bcc Fe in Im-3m; DFT-PBEsol; magnetic moment 2.13 Bohr magnetons per atom [experiment: saturation moment per atom = 2.2 μB (bcc)]
CaMg$_2$Bi$_2$ in P-3m1, trigonal, +1% isotropic strain within the (0001) plane; DFT-PBEsol (remark: doubtful); computed band gap 0.37 eV
wurtzite SiGe in P6$_3$mc, hexagonal; DFT (r2SCAN); enthalpy of formation 0.03 eV/atom
zincblende CuBr, uniaxial strain ∥ [110]: -0.8%; BLYP; wavenumber of the lowest-lying optical phonon at the Brillouin zone centre (negative if imaginary) 105.7 1/cm
Na2PdC2 in P-3m1; DFT-PBEsol; polycrystalline shear modulus in the Voigt-Reuss-Hill approximation 21.72 GPa; Hill-averaged Young's modulus 56.75 GPa; single-crystal elastic constant C11 47.18 GPa; single-crystal elastic constant C12 20.73 GPa; single-crystal elastic constant C13 16.16 GPa
YPdCd in F-43m, cubic; PET-MAD-S 1.6 (machine-learned potential); average volume per atom 24.4 Å³/atom
Zr$_2$N$_2$O in I4/mmm, tetragonal; DFT-PBEsol; Debye temperature from elastic constants 389.1 K
TmGdNiP2 in P63mc; PBE+U; enthalpy of formation -1.35 eV/atom